Calculated properties

| compound | space group | case | theory | result |
|---|---|---|---|---|
| WMoSe2Te2 | P3m1 | Nb substituting for W, 1 in 4 | r²SCAN+D3(BJ) | lattice constant a 3.442 Å; lattice constant c 13.45 Å; mean distance from the doped site to its 6 nearest neighbours 2.662 Å; change in volume per atom 0.472 % |
| Sn2SiGe7 | Cm | - | GFN1-xTB (tight binding) | volume 25.4 Å³ per atom |